Formula	Space group	System	Theory	Remark	Result
cubic BaTiO3	Pm-3m	-2% biaxial strain in the (001) plane	LDA	-	E_strain 12.83 meV/atom; ⟨σ_∥⟩ (tension positive) -8.575 GPa
Cd₃Zn₃Se₂Te₄	P3m1, no. 156	+2% [11̄00] uniaxial strain	SevenNet-0 (machine-learned potential)	-	E_strain 1.390 meV/atom; uniaxial stress σ (positive in tension) 0.734 GPa
Mg2Zn3O5	Imm2	-1% uniaxial strain along [100]	MACE-MPA-0 (machine-learned potential)	-	E_strain 0.493 meV/atom; uniaxial stress σ (positive in tension) -1.289 GPa
In₇GaAs₆Sb₂	Pm, no. 6	(100) biaxial strain, ε = +0.8%	GGA-PBEsol	-	E_strain 1.097 meV/atom; ⟨σ_∥⟩ (tension positive) 0.771 GPa
SnSSe	P6₃mc, no. 186	(0001) biaxial strain, ε = -0.75%	PBE+D3(BJ)	-	E_strain 1.188 meV/atom; ⟨σ_∥⟩ (tension positive) -1.031 GPa
SnGeSi₂O₈	C2, no. 5	(100) biaxial strain, ε = +2.4%	MACE-MPA-0 (machine-learned potential)	-	E_strain 2.652 meV/atom; ⟨σ_∥⟩ (tension positive) 1.081 GPa
half-Heusler titanium cobalt antimonide	-	(111) biaxial strain, ε = +2.4%	PET-OMat-S (machine-learned potential)	-	E_strain 13.54 meV/atom; ⟨σ_∥⟩ (tension positive) 5.228 GPa
Cu₆InSn	P4/mmm, no. 123	(001) biaxial strain, ε = -1%	PBE+D3(BJ)	doubtful	E_strain 1.471 meV/atom
CrPAs	C2/m, no. 12	+4.5% shear deformation between [010] and [001]	SevenNet-l3i5 (machine-learned potential)	-	E_strain 4.957 meV/atom; tangential stress 2.473 GPa
KBSi₂O₆	P2₁2₁2₁, no. 19	-1.5% [001] uniaxial strain	PET-OMat-S+D3(BJ) (machine-learned potential)	-	E_strain 1.170 meV/atom; uniaxial stress σ (positive in tension) -2.032 GPa
HT-clinoenstatite magnesium metasilicate	-	(001) biaxial strain, ε = +3%	PET-MAD-S 1.6 (machine-learned potential)	-	E_strain 11.07 meV/atom; ⟨σ_∥⟩ (tension positive) 5.261 GPa
ScTaMn₄	P6̄m2, no. 187	(0001) biaxial strain, ε = +0.8%	PET-OMat-S (machine-learned potential)	-	E_strain 1.322 meV/atom; ⟨σ_∥⟩ (tension positive) 1.921 GPa
FePtNi	P3m1, no. 156	(0001) biaxial strain, ε = +1%	SevenNet-l3i5 (machine-learned potential)	-	E_strain 2.497 meV/atom; ⟨σ_∥⟩ (tension positive) 2.836 GPa
VNbO₄	Cmmm, no. 65	(100) biaxial strain, ε = -2%	MACE-MPA-0 (machine-learned potential)	-	E_strain 12.13 meV/atom; ⟨σ_∥⟩ (tension positive) -8.769 GPa
Pb₂HfTiO₆	P4mm, no. 99	(001) biaxial strain, ε = -2%	PET-OMat-S (machine-learned potential)	-	E_strain 5.335 meV/atom; ⟨σ_∥⟩ (tension positive) -2.623 GPa
MoGeSi	I4mm, no. 107	(001) biaxial strain, ε = +2%	GGA-PBE	-	E_strain 14.22 meV/atom; ⟨σ_∥⟩ (tension positive) 7.631 GPa
Nb₂CN	P4/mmm, no. 123	(001) plane strained biaxially by +1%, remaining dimensions unchanged	r²SCAN	doubtful	E_strain 5.142 meV/atom
VSbO₅	Amm2, no. 38	+6.75% shear deformation between [001] and [010]	MACE-MPA-0 (machine-learned potential)	-	E_strain 1.854 meV/atom; tangential stress 0.795 GPa
Na₂TaNbO₆	P4/m, no. 83	(001) biaxial strain, ε = +1%	PET-OMAD-S (machine-learned potential)	-	E_strain 1.993 meV/atom; ⟨σ_∥⟩ (tension positive) 2.622 GPa
Cd₃ZnS₂Se₂	R3m, no. 160	(112̄0) biaxial strain, ε = +3%	Stillinger-Weber (force field)	-	E_strain 16.65 meV/atom; ⟨σ_∥⟩ (tension positive) 3.428 GPa
Mg₂TiSn₃O₁₀	Cm, no. 8	(001) biaxial strain, ε = +0.75%	MACE-MPA-0 (machine-learned potential)	-	E_strain 1.346 meV/atom; ⟨σ_∥⟩ (tension positive) 2.180 GPa
B20 manganese monosilicide	-	(001) biaxial strain, ε = -1%	PET-OMat-S (machine-learned potential)	-	E_strain 2.595 meV/atom; ⟨σ_∥⟩ (tension positive) -3.673 GPa
Sr2TiRuO6	I4/m	-2.4% biaxial strain in the (100) plane	MACE-MPA-0 (machine-learned potential)	-	E_strain 11.72 meV/atom; ⟨σ_∥⟩ (tension positive) -6.391 GPa
Si₂GeSn	P4̄m2, no. 115	(001) biaxial strain, ε = -1.5%	GFN1-xTB (tight binding)	-	E_strain 3.049 meV/atom; ⟨σ_∥⟩ (tension positive) -1.232 GPa
Hf₂Zr₂SnS₁₀	P3̄m1, no. 164	(0001) plane strained biaxially by +1.5%, remaining dimensions unchanged	PET-OMAD-S+D3(BJ) (machine-learned potential)	-	E_strain 4.786 meV/atom; ⟨σ_∥⟩ (tension positive) 2.435 GPa
Pt4S3Se3Te2	Pm	+4.5% uniaxial strain along [100], other dimensions held	vdW-DF-C09	-	E_strain 5.371 meV/atom; uniaxial stress σ (positive in tension) 1.735 GPa
Pt₄Au₃	R3m, no. 160	+3% axial strain along [0001] at fixed cross-section	EAM (force field)	-	E_strain 8.825 meV/atom; uniaxial stress σ (positive in tension) 4.625 GPa
Sn₃S₂Se	Immm, no. 71	(100) biaxial strain, ε = -3%	PET-OMAD-S (machine-learned potential)	-	E_strain 13.08 meV/atom; ⟨σ_∥⟩ (tension positive) -2.933 GPa
TiZrGe	Cmcm	+2.4% biaxial strain in the (001) plane	RPBE	-	E_strain 15.07 meV/atom; ⟨σ_∥⟩ (tension positive) 5.068 GPa
CdMgS2	R3m	+1.5% biaxial strain in the (0001) plane	SevenNet-0 (machine-learned potential)	-	E_strain 3.245 meV/atom; ⟨σ_∥⟩ (tension positive) 1.389 GPa
ZrSnSe4	C2/m	-1% uniaxial strain along [001]	PBE+D3(BJ)	-	E_strain 0.602 meV/atom; uniaxial stress σ (positive in tension) -0.753 GPa
magnesium oxide (MgO)	R3̄m, no. 166	(0001) biaxial strain, ε = +1.5%	GGA-PBEsol	-	E_strain 4.811 meV/atom; ⟨σ_∥⟩ (tension positive) 5.661 GPa